Simulation summary

Task: estimate the HSE06 fit to orders result for CuSiO3 (Pmma) (transition: Néel).
Answer: mean-field Néel temperature by the fit to orders in HSE06 25 K, Curie-Weiss temperature by the fit to orders in HSE06 17 K, magnon bandwidth by the fit to orders in HSE06 24 meV and magnon speed by the fit to orders in HSE06 2.1 km/s

Q: What does HSE06 fit to orders give for V3O4 (I4_1md) (transition: Néel)?
A: The mean-field Néel temperature by the fit to orders in HSE06 is 655 K, the Curie-Weiss temperature by the fit to orders in HSE06 is -214 K, the magnon bandwidth by the fit to orders in HSE06 is 201 meV and the magnon speed by the fit to orders in HSE06 is 10.4 km/s.

Q: What does HSE06 fit to orders give for V2SiO5 (Fddd) (transition: Néel)?
A: The mean-field Néel temperature by the fit to orders in HSE06 is 529 K, the Curie-Weiss temperature by the fit to orders in HSE06 is -476 K, the magnon bandwidth by the fit to orders in HSE06 is 144 meV and the magnon speed by the fit to orders in HSE06 is 39.6 km/s.